| formula | space group | theory | centre of the most intense infrared absorption band [cm-1] | I_IR of the strongest band [km/mol] | summed IR intensity ΣI_IR [km/mol] | maximum polar LO phonon wavenumber [cm-1] | expt. |
|---|---|---|---|---|---|---|---|
| In2AlSb3 | I-4m2 | r²SCAN+rVV10 and r²SCAN | 292 | 403 | 953 | 316 | - |
| InAl₂N₃ (indium aluminum nitride) | #36 | r²SCAN | 659 | 970 | 6148 | 845 | - |
| BaMoN3 | C2/m | r²SCAN | 461 | 3971 | 11599 | 950 | - |
| Lu₂GeO₅ | #15 | r²SCAN | 549 | 671 | 5416 | 863 | - |
| Ba2GeSe2S2 | P21/m | r²SCAN+rVV10 and r²SCAN | 286 | 272 | 1551 | 409 | - |
| Gd2Te4O11 | C2/c | r²SCAN and HSE06 | 560 | 1965 | 14830 | 817 | - |
| Sr6Co5O15 | C2 | r²SCAN+U and HSE06 | 459 | 2260 | 15467 | 671 | - |
| La₂ScRhO₆ (lanthanum scandium rhodium oxide) | #14 | r²SCAN | 516 | 1408 | 10059 | 667 | - |
| cation-ordered wurtzite Zn₃WN₄ | - | r²SCAN | 694 | 1933 | 7884 | 890 | - |
| TlZnAsO4 | P21 | r²SCAN | 795 | 481 | 3544 | 881 | - |
| AgCrTeO6 | Cc | r²SCAN and HSE06 | 448 | 1350 | 8016 | 725 | - |
| BaSb (barium antimonide) | #187 | r²SCAN+rVV10 and r²SCAN | 123 | 118 | 216 | 145 | - |
| defect chalcopyrite HgAl₂Se₄ | - | r²SCAN | 332 | 644 | 2169 | 392 | - |
| ZnNi₄O₅ (zinc nickel oxide) | #71 | r²SCAN+U and HSE06 | 360 | 1871 | 5717 | 588 | - |
| GaSiAsSe | #156 | r²SCAN+rVV10 and r²SCAN | 216 | 278 | 471 | 450 | - |
| orthorhombic inverse perovskite Sr₃SiO | - | r²SCAN+rVV10 and r²SCAN | 144 | 628 | 3842 | 374 | - |
| Magnéli phase Ti₈O₁₅ | - | r²SCAN+U and HSE06 | 296 | 4969 | 45632 | 842 | - |
| LiMnP₃O₉ | #19 | r²SCAN+U and HSE06 | 960 | 1185 | 9892 | 1309 | - |
| AgAsSe3F6 | C2/m | r²SCAN+rVV10 and r²SCAN | 682 | 403 | 2198 | 716 | - |
| Li₄NH | #88 | r²SCAN | 860 | 1847 | 5180 | 977 | - |
| ScAl(BO₃)₂ | #148 | r²SCAN | 1240 | 4899 | 9930 | 1415 | - |
| HfV2O7 | Pa-3 | r²SCAN | 808 | 10925 | 18153 | 1031 | - |
| Ag₂ZnGeS₄ | #31 | r²SCAN | 350 | 336 | 1876 | 408 | - |
| AlAs (aluminum arsenide) | #136 | r²SCAN | 336 | 293 | 718 | 415 | AlAs (F-43m): zone-centre LO phonon = 50 meV (approximate value) |
| Hg₃AsS₄Br | #186 | r²SCAN | 198 | 801 | 2147 | 383 | - |
| Mg₄ZnO₅ (magnesium zinc oxide) | #12 | r²SCAN | 392 | 1188 | 6066 | 693 | - |
| GaCrSbO₆ | #102 | r²SCAN+U and HSE06 | 460 | 3105 | 10886 | 806 | - |
| epsilon-Ag₂V₄O₁₁ | - | r²SCAN | 486 | 7473 | 25251 | 1016 | - |
| MgCdSe₂ (magnesium cadmium selenide) | #8 | r²SCAN+rVV10 and r²SCAN | 283 | 194 | 872 | 320 | - |
| RbCaBr3 | Pnma | r²SCAN+rVV10 and r²SCAN | 196 | 176 | 648 | 249 | - |
| Ag3CuF6 | P21/c | r²SCAN and HSE06 | 438 | 403 | 1850 | 484 | - |
| high-pressure orthorhombic FeP₄ | - | r²SCAN | 364 | 545 | 2785 | 527 | - |